A selenium antisite on the sulfur site in ordered GeSe$_{0.75}$S$_{0.25}$ (space group No. 2) (growth conditions giving the lowest defect formation energy) was studied in r2SCAN+rVV10 with HSE06 band edges, where its defect formation energy ΔH$_D$,q (q = 0, E$_F$ = E$_V$) equals -0.02 eV.
Within HSE06 hybrid DFT, Pb$_2$Ti$_3$O$_8$ (space group No. 12) is found to have a computed monolayer energy gap of 3.98 eV.